Simulation summary

r2SCAN predicts that tetragonal Ti₂Pd₂GaBi in #122 has a basal-plane hole effective mass of 1.4 m_0 and a m_h* along c of 1.4 m_0.
r²SCAN+U gives triclinic LiYbFeF₆ in #2 a principal component of the electric field gradient at the lithium site of -0.048 ×10²¹ V/m², an asymmetry parameter of the electric field gradient at Li of 0.26, a Li quadrupolar coupling magnitude of 0.047 MHz, a highest zero-field quadrupole resonance frequency of the Li nuclei of 0.024 MHz, a principal component of the electric field gradient at the iron site of 15.5 ×10²¹ V/m² and an asymmetry parameter of the electric field gradient at Fe of 0.13.